According to HSE06, In4Sn4Bi3Sb (P-43m) (at 2 GPa) (remark: doubtful) has a density of states within about 0.4 eV of the Fermi level of 0.235 states/eV per atom.
According to HSE06, Co5NiSe8 (F-43m) (on the lattice of Co5NiS8) has a density of states within about 0.4 eV of the Fermi level of 0.303 states/eV per atom.
At the WC level, Ti9O17 (P-1) (-2% biaxial strain in the (010) plane) shows a density of states within about 0.4 eV of the Fermi level of 0.475 states/eV per atom.
At the r²SCAN+rVV10 level, S3Te5Zr4 (No. 8) (remark: doubtful: the average over energy may be far from the value at the Fermi level itself, and can even change the other way) shows a density of states within about 0.4 eV of the Fermi level of 0.179 states/eV per atom.
According to PBEsol, ZrMoN2 (P-6) has a density of states within about 0.4 eV of the Fermi level of 0.201 states/eV per atom.
At the mBEEF level, Ba2Ir2Al7Tl (P2/m) (remark: doubtful) shows a density of states within about 0.4 eV of the Fermi level of 0.314 states/eV per atom.
At the OFR2 level, C3GeSi10 (No. 160) shows a density of states within about 0.4 eV of the Fermi level of 0.132 states/eV per atom.
According to vdW-DF2, CoFe3N4 (No. 25) has a density of states within about 0.4 eV of the Fermi level of 0.602 states/eV per atom.
According to PBEsol, CdS3Sn2 (No. 139) (I4/mmm-ordered) has a density of states within about 0.4 eV of the Fermi level of 0.101 states/eV per atom.
According to r2SCAN, MoSe8Ti2W (No. 8) has a density of states within about 0.4 eV of the Fermi level of 0.519 states/eV per atom.
At the HSE12 level, Ag5Al7 (No. 38) shows a density of states within about 0.4 eV of the Fermi level of 0.238 states/eV per atom.
According to HSE06, PuTl3 (Pm-3m) (+4.5% biaxial strain in the (111) plane) has a density of states within about 0.4 eV of the Fermi level of 0.638 states/eV per atom, a largest spin moment on one atom of 5.569 μB, an energy relative to the unstrained cell of -81.93 meV/atom and a mean in-plane stress, positive in tension of 2.257 GPa.
According to HSE06, PtRuNiSi3 (Pm) has a density of states within about 0.4 eV of the Fermi level of 0.160 states/eV per atom.
According to AM05, IrRh2Pt12 (I4/m) (at 5 GPa) has a density of states within about 0.4 eV of the Fermi level of 1.516 states/eV per atom.
According to HSE06, NiV (No. 51) has a density of states within about 0.4 eV of the Fermi level of 0.591 states/eV per atom.
At the LDA level, FNa2S2V (No. 12) (under 16 GPa) shows a density of states within about 0.4 eV of the Fermi level of 0.323 states/eV per atom and a largest spin moment on one atom of 0.000 μB.